Calculated properties

Compound  Symmetry  System  Theory  Result
ordered Sc0.5In0.5N  R-3m, no. 166  V_Sc^{×} defect, 28-atom supercell, elemental reference states  r²SCAN  formation energy 9.58 eV
Ag  -  -  rev-vdW-DF2  density of states at the Fermi level 0.263 states/eV per atom; mean Fermi velocity 14.35 10⁵ m/s